Simulation summary

We ran DFT (PBE) on a Cu-for-Ta substitution (CuTa) in C15 TaBe2 (1/8 substitution) and found that its DOS near EF (about ±0.4 eV) is 0.545 states/eV per atom.
Experiment gives bulk HfO2 (phase not stated) a smallest direct gap of 5.9 eV. We ran DFT-LDA on the tetragonal hafnium(IV) oxide(100) surface (t_film = 5.3 Å) and found that its calculated direct band gap is 2.516 eV.